Simulation summary

| Crystal | System | Functional | Remark | Result |
|---|---|---|---|---|
| amorphous oxide of In and Ga in the atomic ratio 3:1 | O atom (bonded to 3 In at 2.05 to 2.12 Å), defect-free, quenched sample 8 | DFT-r2SCAN | such values missed their lab check; a learned potential made the glass | electric quadrupole coupling constant C_Q of the O-17 nucleus 5.40 MHz; EFG tensor asymmetry 0.54 |
| SiH3CH3* → SiH2CH3* + H* on tetragonal WSi2(112), Si-terminated, 4.8 CH3 nm⁻² precoverage | 1.24 nm² cell | r²SCAN+rVV10//rev-vdW-DF2 | the same calculation in rev-vdW-DF2 missed its lab check on clean surfaces' barriers; the surface itself rearranges; the layer rearranges into a higher form than its reference, and a lower one may exist; the barrier may be too low, as DFT didn't follow the whole path; DFT didn't follow the whole path | E_a from the adsorbed reactant 0.77 eV; reverse reaction barrier with respect to separately adsorbed products 1.22 eV; E_TS relative to the gas-phase reactant 0.53 eV |